DFT results

| Crystal | Space group | System | Theory | Remark | Substitutional energy [eV] |
|---|---|---|---|---|---|
| ordered InP0.75As0.25 | #24 | S_As defect, substitution level 1/4 | GAM | doubtful: it includes the strain energy of another functional's geometry | 0.1 |
| TiCrAs | #189 | Al_As defect (next to 6 Cr and 3 Ti), substitution level 1/9 | DFT-LDA | doubtful: it includes the strain energy of another functional's geometry | 1.9 |
| ordered SnSSe0.75Te0.25 | #8 | Bi_Sn defect (site 3 of 3), substitution level 1/8 | HSE06 hybrid DFT | - | 1.1 |
| Mg2Cu3Ga | #194 | Hg_Ga defect, substitution level 1/6 | MACE-MPA-0 (machine-learned potential) | - | 0.8 |
| NaBGeO4 | I-4 | Pb substituting for Na, 1 in 8 | PBEsol+D3 | doubtful: it includes the strain energy of another functional's geometry | 4.7 |
| cubic Laves phase TiCo2 | - | Ag_Ti defect, substitution level 1/16 | DFT-LDA | doubtful: it includes the strain energy of another functional's geometry | 1.5 |
| Sc9Al3O2 | #164 | Zn_Al defect (site 1 of 2), substitution level 1/6 | HSE06 hybrid DFT | doubtful: it includes the strain energy of another functional's geometry | 0.4 |
| PdAl2 | #225 | Pt_Al defect, substitution level 1/32 | PET-OMat-S (machine-learned potential) | - | 0.2 |
| Na3Ca3InP4 | #186 | Sr_Na defect, substitution level 1/12 | r2SCAN+D4 | - | 0.0 |
| Nb3In | #123 | Ga_In defect, substitution level 1/8 | SOGGA11 | - | -0.2 |
| MgLaCoAl2 | #123 | Pt_Co defect, substitution level 1/8 | PET-OMat-S (machine-learned potential) | - | -1.1 |
| Zn2SiO4-II | - | Cd_Si defect, substitution level 1/4 | PET-OMat-S+D3(BJ) (machine-learned potential) | - | 9.8 |
| Ta2PdS6 | #12 | Fe_Pd defect, substitution level 1/5 | DFT-LDA | doubtful: it includes the strain energy of another functional's geometry | 0.6 |
| P-Ti3AlC | - | Pb_Al defect, substitution level 1/8 | r2SCAN+rVV10+SOC | - | 0.6 |
| wurtz-stannite AgCd2GaS4 | - | Pt_Ag defect, substitution level 1/4 | r2SCAN meta-GGA | - | 1.7 |
| Hf8C4N3 | #12 | Zr_Hf defect (next to 4 C and 1 N), substitution level 1/16 | HSE06 hybrid DFT | doubtful: it includes the strain energy of another functional's geometry | 0.0 |
| Ti2ZnN MAX phase | - | Ni_Zn defect, substitution level 1/8 | PET-OMat-S (machine-learned potential) | - | 0.3 |
| InAlSb2 | R3m | Zn substituting for Al (site 2 of 2), 1 in 8 | r2SCAN meta-GGA | - | 0.6 |
| stannite-type Cu2CdSnSe4 | - | Ru_Cu defect, substitution level 1/8 | GGA-PBEsol | doubtful | 2.2 |
| ordered Sn0.2Si0.8 | #8 | B_Si defect (site 2 of 5), substitution level 1/24 | PET-MAD-S 1.6 (machine-learned potential) | - | 0.6 |
| RbVN2 | #227 | C_N defect, substitution level 1/16 | HSE06 hybrid DFT | doubtful: the cell's symmetry or starting geometry may have kept it from a lower structure | 3.6 |
| In4Al2NP5 | #6 | Cd_Al defect (site 2 of 2), substitution level 1/4 | r2SCAN meta-GGA | - | 2.0 |
| Pd3NiGa4 | #146 | Au_Ni defect, substitution level 1/4 | AM05 | doubtful: it includes the strain energy of another functional's geometry | 0.1 |
| MgRh4Zn2In | P4/mmm | Au substituting for Mg, 1 in 4 | r2SCAN+SOC | - | 1.5 |
| N2H3I3 | P21/m | Ge substituting for N (4-fold site), 1 in 8 | PET-OMat-S+D3(BJ) (machine-learned potential) | - | -2.0 |
| Hg5Zn3Te8 | P1 | Cd substituting for Zn (site 2 of 3), 1 in 6 | r2SCAN+D4+SOC | doubtful: it includes the strain energy of another functional's geometry | 0.0 |
| BaSrTa2O7 | Immm | N substituting for O (site 4 of 5), 1 in 28 | SevenNet-0 (machine-learned potential) | - | 4.7 |
| BaRh3Ge2 | P6/mmm | Y substituting for Ba, 1 in 6 | optB86b-vdW | doubtful: it includes the strain energy of another functional's geometry | -0.4 |
| ordered Hf0.5Zr0.5N | #59 | Nb_Hf defect, substitution level 1/8 | r2SCAN meta-GGA | - | 1.3 |
| RbBrCl2 | R-3m | I substituting for Br, 1 in 12 | SCAN+rVV10 | doubtful: it includes the strain energy of another functional's geometry | -0.2 |
| YRu2Ga2C | #123 | Fe_Ru defect, substitution level 1/8 | HSE06 hybrid DFT | - | 1.7 |
| La3Zn8In3 | #12 | Ga_In defect (8-fold site), substitution level 1/6 | BEEF-vdW | doubtful: it includes the strain energy of another functional's geometry | -0.1 |